Relaxed structures from a DFT study of these cases:
- bulk tetragonal (P4mm) PbZr0.5Ti0.5O3; ordered alloy, stress-free
- bulk fcc Pd; stress-free
- a shorted capacitor of tetragonal (P4mm) PbZr0.5Ti0.5O3 (001) between Pd(001) electrodes; 17 cation planes thick, ending in PbO, ordered alloy, fcc Pd strained to fit the film, single domain

They can include metastable forms, forms that only their symmetry keeps from distorting, and reference structures, such as a clean host or a free molecule. Many lattices were held, and may come from another functional. Learned potentials proposed many of the starting structures, and made any amorphous part.

A periodic stack of film and electrode (50 O, 18 Pb, 20 Pd, 8 Ti and 8 Zr atoms), relaxed in r2SCAN+rVV10 with its third lattice vector free:
104
Lattice="5.6398 0 0 0 5.6398 0 -2.8199 -2.8199 46.1756" pbc="T T T"
O 1.336 1.483 1.481
O 4.303 1.483 1.481
O 1.336 4.156 1.481
O 4.303 4.156 1.481
Zr 2.82 0 1.742
Ti 0 2.82 1.976
O 0 2.82 3.71
O 2.82 0 3.753
Pb 0 0 4.217
Pb 2.82 2.82 4.217
O 1.362 1.458 5.753
O 4.278 1.458 5.753
O 1.362 4.181 5.753
O 4.278 4.181 5.753
Zr 2.82 0 6.084
Ti 0 2.82 6.145
O 0 2.82 7.894
O 2.82 0 8.06
Pb 0 0 8.477
Pb 2.82 2.82 8.477
O 1.362 1.458 10.018
O 4.278 1.458 10.018
O 1.362 4.181 10.018
O 4.278 4.181 10.018
Zr 2.82 0 10.361
Ti 0 2.82 10.413
O 0 2.82 12.16
O 2.82 0 12.338
Pb 0 0 12.75
Pb 2.82 2.82 12.75
O 1.362 1.458 14.291
O 4.278 1.458 14.291
O 1.362 4.181 14.291
O 4.278 4.181 14.291
Zr 2.82 0 14.635
Ti 0 2.82 14.686
O 0 2.82 16.433
O 2.82 0 16.612
Pb 0 0 17.023
Pb 2.82 2.82 17.023
O 1.362 1.458 18.565
O 4.278 1.458 18.565
O 1.362 4.181 18.565
O 4.278 4.181 18.565
Zr 2.82 0 18.907
Ti 0 2.82 18.961
O 0 2.82 20.708
O 2.82 0 20.885
Pb 0 0 21.296
Pb 2.82 2.82 21.296
O -1.362 1.458 22.837
O 1.362 1.458 22.837
O -1.362 4.181 22.837
O 1.362 4.181 22.837
Zr 2.82 0 23.18
Ti 0 2.82 23.232
O 0 2.82 24.979
O 2.82 0 25.156
Pb 0 0 25.568
Pb 2.82 2.82 25.568
O -1.362 -1.458 27.109
O 1.362 -1.458 27.109
O -1.362 1.458 27.109
O 1.362 1.458 27.109
Zr 2.82 0 27.452
Ti 0 2.82 27.504
O 0 2.82 29.253
O 2.82 0 29.426
Pb 0 0 29.841
Pb 2.82 2.82 29.841
O -1.361 -1.458 31.381
O 1.361 -1.458 31.381
O -1.361 1.458 31.381
O 1.361 1.458 31.381
Zr 2.82 0 31.739
Ti 0 2.82 31.768
O 0 2.82 33.525
O 2.82 0 33.71
Pb 0 0 34.17
Pb 2.82 2.82 34.17
Pd -1.409 -1.411 36.266
Pd 1.409 -1.411 36.266
Pd -1.409 1.411 36.266
Pd 1.409 1.411 36.266
Pd 0 0 38.191
Pd 2.82 0 38.153
Pd 0 2.82 38.163
Pd 2.82 2.82 38.191
Pd -1.403 -1.417 40.046
Pd 1.403 -1.417 40.046
Pd -1.403 1.417 40.046
Pd 1.403 1.417 40.046
Pd 0 0 41.869
Pd 2.82 0 41.874
Pd 2.82 2.82 41.869
Pd 0 2.82 42.026
Pd -1.415 -1.405 43.805
Pd 1.415 -1.405 43.805
Pd -1.415 1.405 43.805
Pd 1.415 1.405 43.805
O 2.82 0 44.829
O 0 2.82 45.727
Pb 0 0 46.127
Pb 2.82 2.82 46.127
